Calculated properties

[r2SCAN+rVV10] AcHICl [R3m, #160], at 300 K: cutoff frequency for 50% of the phonon heat transport in 100 nm grains = 46 cm-1, cutoff frequency for 90% of the phonon heat transport in 100 nm grains = 94 cm-1
[r²SCAN] BeCdSi₂As₄ [I-4, #82], at 600 K: cutoff frequency for 50% of the phonon heat transport in 100 nm grains = 62 cm-1, cutoff frequency for 90% of the phonon heat transport in 100 nm grains = 156 cm-1